First-principles data

Crystal	Symmetry	System	Functional	Remark	Isotropic hyperfine parameter a(⁶⁹Ga) [MHz]	Dipolar hyperfine coupling T(⁶⁹Ga) (A∥ = A_iso + 2T) [MHz]
wurtzite GaN	P63mc	Sc on Ga's site next to a vacancy of N, charge -1, spin 1, about Cs symmetry, nucleus: Ga with 4 N at 1.92 to 1.95 Å, 5.42 Å from the atom with the most spin, mean of 2 alike	PBEsol on HSE06 geometries	the ground state is unsure; the isotropic part lacks core polarization	44.7	2.00
β-Ga2O3	C2/m	O-site S adjacent to an O monovacancy, charge +1, spin 1/2, on the O site with 3 Ga at a mean 1.91 Å and the O site with 3 Ga at a mean 1.91 Å, about C1 symmetry, nucleus: Ga with 3 O at 1.85 to 1.89 Å, with the most spin	PBEsol on HSE06 geometries	this charge is never the stable one; the isotropic part lacks core polarization	1905	52.3